compound; symmetry; theory; result
Al3 Ir1 Sr1; Imma, orthorhombic; r2SCAN meta-GGA; "unscreened plasma energy of the conduction electrons 1.96 eV; minimum principal-axis bare plasma energy ħω_p,min 1.72 eV; lowest volume plasmon energy Ep 13.49 eV; solar absorptance of an opaque sample 54 %; luminous transmittance T_lum for a 10 nm thin film 26 %; bandwidth of hyperbolic dispersion 0.00 eV"
Pt1 Rh6 Zn1; C2/m, monoclinic; r2SCAN meta-GGA; "unscreened plasma energy of the conduction electrons 3.61 eV; minimum principal-axis bare plasma energy ħω_p,min 3.24 eV; plasmonic quality factor −ε1/ε2 at 633 nm 1.0; solar absorptance of an opaque sample 21 %; luminous transmittance T_lum for a 10 nm thin film 12 %; bandwidth of hyperbolic dispersion 0.00 eV"
In1 O8 Pd6; Fm-3m, cubic; r2SCAN meta-GGA; "unscreened plasma energy of the conduction electrons 1.59 eV; lowest volume plasmon energy Ep 8.98 eV; interband transition threshold 0.34 eV; solar absorptance of an opaque sample 74 %; luminous transmittance T_lum for a 10 nm thin film 48 %; mean ε2 over 800–2500 nm (interband only, no Drude term) 1.1"
Ga2 Ru1 Sc5; Pbam, orthorhombic; r2SCAN meta-GGA; "unscreened plasma energy of the conduction electrons 2.32 eV; minimum principal-axis bare plasma energy ħω_p,min 2.18 eV; lowest volume plasmon energy Ep 13.76 eV; plasmonic quality factor −ε1/ε2 at 633 nm 0.08; solar absorptance of an opaque sample 44 %; luminous transmittance T_lum for a 10 nm thin film 28 %"
Ca2 In1 N1; Cmcm, orthorhombic; r2SCAN meta-GGA; "unscreened plasma energy of the conduction electrons 2.81 eV; minimum principal-axis bare plasma energy ħω_p,min 0.53 eV; lowest volume plasmon energy Ep 11.10 eV; solar absorptance of an opaque sample 52 %; luminous transmittance T_lum for a 10 nm thin film 41 %; bandwidth of hyperbolic dispersion 1.15 eV"
Y2Pd2Zn15; R-3m; r2SCAN meta-GGA; "unscreened plasma energy of the conduction electrons 4.42 eV; minimum principal-axis bare plasma energy ħω_p,min 3.90 eV; lowest volume plasmon energy Ep 12.53 eV; plasmonic quality factor −ε1/ε2 at 633 nm 0.55; solar absorptance of an opaque sample 32 %; luminous transmittance T_lum for a 10 nm thin film 28 %"
Ni2 P2 Zr1; I4/mmm, tetragonal; r2SCAN meta-GGA; "unscreened plasma energy of the conduction electrons 3.97 eV; lowest volume plasmon energy Ep 21.02 eV; solar absorptance of an opaque sample 43 %; luminous transmittance T_lum for a 10 nm thin film 25 %; bandwidth of hyperbolic dispersion 0.00 eV; mean ε2 over 800–2500 nm (interband only, no Drude term) 40"
Al1 Au1 Ca4; P2_1/m, monoclinic; r2SCAN meta-GGA; "unscreened plasma energy of the conduction electrons 2.35 eV; minimum principal-axis bare plasma energy ħω_p,min 2.03 eV; lowest volume plasmon energy Ep 10.46 eV; plasmonic quality factor −ε1/ε2 at 633 nm 0.77; solar absorptance of an opaque sample 36 %; luminous transmittance T_lum for a 10 nm thin film 40 %"
Hf1 Ti1 Zr6; Amm2, orthorhombic; r2SCAN meta-GGA; "unscreened plasma energy of the conduction electrons 3.71 eV; lowest volume plasmon energy Ep 9.66 eV; plasmonic quality factor −ε1/ε2 at 633 nm 0.15; solar absorptance of an opaque sample 37 %; luminous transmittance T_lum for a 10 nm thin film 16 %; bandwidth of hyperbolic dispersion 0.00 eV"
Pb1 Pd2 Tb2; P4/mbm, tetragonal; r2SCAN meta-GGA; "unscreened plasma energy of the conduction electrons 4.27 eV; minimum principal-axis bare plasma energy ħω_p,min 3.61 eV; lowest volume plasmon energy Ep 11.23 eV; solar absorptance of an opaque sample 42 %; luminous transmittance T_lum for a 10 nm thin film 27 %; bandwidth of hyperbolic dispersion 0.00 eV"
In5 Ni1 Rh4; P4/mmm, tetragonal; r2SCAN meta-GGA; "unscreened plasma energy of the conduction electrons 4.53 eV; minimum principal-axis bare plasma energy ħω_p,min 4.47 eV; lowest volume plasmon energy Ep 12.26 eV; plasmonic quality factor −ε1/ε2 at 633 nm 0.06; solar absorptance of an opaque sample 44 %; luminous transmittance T_lum for a 10 nm thin film 34 %"
Cu4 Ga1 Ge3 Y2; P-4m2, tetragonal; r2SCAN meta-GGA; "unscreened plasma energy of the conduction electrons 4.99 eV; minimum principal-axis bare plasma energy ħω_p,min 4.29 eV; lowest volume plasmon energy Ep 15.27 eV; solar absorptance of an opaque sample 42 %; luminous transmittance T_lum for a 10 nm thin film 26 %; bandwidth of hyperbolic dispersion 0.00 eV"
C3 Cr2 Sc2; C2/m, monoclinic; r2SCAN meta-GGA; "unscreened plasma energy of the conduction electrons 2.06 eV; minimum principal-axis bare plasma energy ħω_p,min 1.48 eV; lowest volume plasmon energy Ep 12.06 eV; solar absorptance of an opaque sample 49 %; luminous transmittance T_lum for a 10 nm thin film 24 %; bandwidth of hyperbolic dispersion 0.00 eV"
Ag2 Ga1 Mg1; P6_3/mmc, hexagonal; r2SCAN meta-GGA; "unscreened plasma energy of the conduction electrons 6.76 eV; minimum principal-axis bare plasma energy ħω_p,min 4.94 eV; lowest volume plasmon energy Ep 10.49 eV; plasmonic quality factor −ε1/ε2 at 633 nm 0.46; solar absorptance of an opaque sample 30 %; luminous transmittance T_lum for a 10 nm thin film 23 %"
La2 P4 Pd3; P-4m2, tetragonal; r2SCAN meta-GGA; "unscreened plasma energy of the conduction electrons 3.47 eV; minimum principal-axis bare plasma energy ħω_p,min 2.59 eV; lowest volume plasmon energy Ep 15.77 eV; solar absorptance of an opaque sample 55 %; luminous transmittance T_lum for a 10 nm thin film 36 %; bandwidth of hyperbolic dispersion 0.00 eV"
Hf1 Mn1 Ru2; P4/mmm, tetragonal; r2SCAN meta-GGA; "unscreened plasma energy of the conduction electrons 4.80 eV; minimum principal-axis bare plasma energy ħω_p,min 4.67 eV; lowest volume plasmon energy Ep 15.64 eV; solar absorptance of an opaque sample 44 %; luminous transmittance T_lum for a 10 nm thin film 22 %; bandwidth of hyperbolic dispersion 0.00 eV"
Au4 Mg5 Zn2; C2/m, monoclinic; r2SCAN meta-GGA; "unscreened plasma energy of the conduction electrons 6.31 eV; minimum principal-axis bare plasma energy ħω_p,min 5.55 eV; lowest volume plasmon energy Ep 10.83 eV; plasmonic quality factor −ε1/ε2 at 633 nm 0.75; solar absorptance of an opaque sample 24 %; luminous transmittance T_lum for a 10 nm thin film 20 %"
Ca2 In17; R-3m, rhombohedral; r2SCAN meta-GGA; "unscreened plasma energy of the conduction electrons 4.62 eV; minimum principal-axis bare plasma energy ħω_p,min 4.51 eV; lowest volume plasmon energy Ep 11.15 eV; plasmonic quality factor −ε1/ε2 at 633 nm 1.4; solar absorptance of an opaque sample 18 %; luminous transmittance T_lum for a 10 nm thin film 17 %"
Ge1 Ni2 Zn3; Fd-3m, cubic; r2SCAN meta-GGA; "unscreened plasma energy of the conduction electrons 4.83 eV; plasmonic quality factor −ε1/ε2 at 633 nm 0.12; solar absorptance of an opaque sample 39 %; luminous transmittance T_lum for a 10 nm thin film 18 %; mean ε2 over 800–2500 nm (interband only, no Drude term) 23"
Nb1 Zr1; P4/nmm, tetragonal; r2SCAN meta-GGA; "unscreened plasma energy of the conduction electrons 5.82 eV; minimum principal-axis bare plasma energy ħω_p,min 4.76 eV; lowest volume plasmon energy Ep 12.01 eV; plasmonic quality factor −ε1/ε2 at 633 nm 0.46; solar absorptance of an opaque sample 34 %; luminous transmittance T_lum for a 10 nm thin film 25 %"
B4 Ba1 Ir4; P4_2/n, tetragonal; r2SCAN meta-GGA; "unscreened plasma energy of the conduction electrons 2.88 eV; minimum principal-axis bare plasma energy ħω_p,min 1.81 eV; solar absorptance of an opaque sample 51 %; luminous transmittance T_lum for a 10 nm thin film 25 %; bandwidth of hyperbolic dispersion 0.00 eV; mean ε2 over 800–2500 nm (interband only, no Drude term) 21"
HfMn2B2; I4/mmm; r2SCAN meta-GGA; "unscreened plasma energy of the conduction electrons 2.36 eV; minimum principal-axis bare plasma energy ħω_p,min 2.18 eV; lowest volume plasmon energy Ep 20.29 eV; solar absorptance of an opaque sample 46 %; luminous transmittance T_lum for a 10 nm thin film 16 %; bandwidth of hyperbolic dispersion 0.00 eV"
Al1 Ir2 Zr1; I4/mmm, tetragonal; r2SCAN meta-GGA; "unscreened plasma energy of the conduction electrons 5.16 eV; minimum principal-axis bare plasma energy ħω_p,min 1.29 eV; lowest volume plasmon energy Ep 19.42 eV; interband transition threshold 1.13 eV; solar absorptance of an opaque sample 43 %; luminous transmittance T_lum for a 10 nm thin film 20 %"
C1 Fe1 Mg1 Y2; P4/mmm, tetragonal; r2SCAN meta-GGA; "unscreened plasma energy of the conduction electrons 2.46 eV; minimum principal-axis bare plasma energy ħω_p,min 2.06 eV; lowest volume plasmon energy Ep 14.09 eV; solar absorptance of an opaque sample 50 %; luminous transmittance T_lum for a 10 nm thin film 24 %; bandwidth of hyperbolic dispersion 0.00 eV"
SrIr4In6; I-42m; r2SCAN meta-GGA; "unscreened plasma energy of the conduction electrons 2.41 eV; minimum principal-axis bare plasma energy ħω_p,min 2.33 eV; lowest volume plasmon energy Ep 12.05 eV; solar absorptance of an opaque sample 49 %; luminous transmittance T_lum for a 10 nm thin film 36 %; bandwidth of hyperbolic dispersion 0.00 eV"
YAuAl; P-62m; r2SCAN meta-GGA; "unscreened plasma energy of the conduction electrons 3.58 eV; minimum principal-axis bare plasma energy ħω_p,min 2.93 eV; lowest volume plasmon energy Ep 13.41 eV; plasmonic quality factor −ε1/ε2 at 633 nm 0.10; solar absorptance of an opaque sample 45 %; luminous transmittance T_lum for a 10 nm thin film 26 %"
Ba1 In8 Ir2; C2/m, monoclinic; r2SCAN meta-GGA; "unscreened plasma energy of the conduction electrons 2.63 eV; minimum principal-axis bare plasma energy ħω_p,min 2.32 eV; lowest volume plasmon energy Ep 11.44 eV; plasmonic quality factor −ε1/ε2 at 633 nm 0.00; solar absorptance of an opaque sample 43 %; luminous transmittance T_lum for a 10 nm thin film 21 %"
Al1 Au1 Cu2; Pmmn, orthorhombic; r2SCAN meta-GGA; "unscreened plasma energy of the conduction electrons 7.49 eV; minimum principal-axis bare plasma energy ħω_p,min 6.69 eV; lowest volume plasmon energy Ep 14.57 eV; plasmonic quality factor −ε1/ε2 at 633 nm 1.9; solar absorptance of an opaque sample 26 %; luminous transmittance T_lum for a 10 nm thin film 46 %"
C2 P1 Sb1 Zr4; P-6m2, hexagonal; r2SCAN meta-GGA; "unscreened plasma energy of the conduction electrons 3.15 eV; minimum principal-axis bare plasma energy ħω_p,min 1.36 eV; lowest volume plasmon energy Ep 18.63 eV; plasmonic quality factor −ε1/ε2 at 633 nm 0.14; solar absorptance of an opaque sample 44 %; luminous transmittance T_lum for a 10 nm thin film 32 %"
Cu4 Ga1 Sn1; Cmcm, orthorhombic; r2SCAN meta-GGA; "unscreened plasma energy of the conduction electrons 6.58 eV; minimum principal-axis bare plasma energy ħω_p,min 5.44 eV; lowest volume plasmon energy Ep 14.56 eV; plasmonic quality factor −ε1/ε2 at 633 nm 0.96; solar absorptance of an opaque sample 24 %; luminous transmittance T_lum for a 10 nm thin film 23 %"
ZrPtZnIn; F-43m; r2SCAN meta-GGA; "unscreened plasma energy of the conduction electrons 4.97 eV; lowest volume plasmon energy Ep 13.66 eV; interband transition threshold 0.34 eV; solar absorptance of an opaque sample 48 %; luminous transmittance T_lum for a 10 nm thin film 25 %; mean ε2 over 800–2500 nm (interband only, no Drude term) 11"
Ba1 In1 Pd1; Pbcm, orthorhombic; r2SCAN meta-GGA; "unscreened plasma energy of the conduction electrons 2.76 eV; minimum principal-axis bare plasma energy ħω_p,min 1.24 eV; lowest volume plasmon energy Ep 9.34 eV; plasmonic quality factor −ε1/ε2 at 633 nm 0.47; solar absorptance of an opaque sample 42 %; luminous transmittance T_lum for a 10 nm thin film 34 %"